DFT results

orthorhombic Co6GaTi2Sc3 (Immm) by PBEsol => mixing enthalpy with respect to Fm-3m ScTiCo2 and Fm-3m ScGaCo2 2.320 meV per atom, polycrystalline Poisson's ratio ν (Hill average) 0.322, longitudinal wave velocity of the polycrystalline aggregate 5.883 km/s, transverse sound velocity vt of the polycrystalline aggregate 3.017 km/s, Debye temperature from elastic wave velocities 424.4 K